Calculated properties

V2GaIn2Sb5 (Imm2); PBE; net magnetic moment: 0.4 μB/atom
TiSiO4 (P2), ε_[010] = +2.25%, uniaxial; PBE0; computed smallest direct gap: 6.457 eV
NiIrPt2Si4 (Pm); PBE; volume: 14 Å³/atom
CoPd (Pmmn), +0.75% biaxial strain in the (010) plane; PBEsol; net magnetic moment: 1.1 μB/atom; vs experiment: unstrained CoPd (Fm-3m): saturation moment per atom = 1.16 μB (extrapolated to 0 K and infinite field, magnetic induction)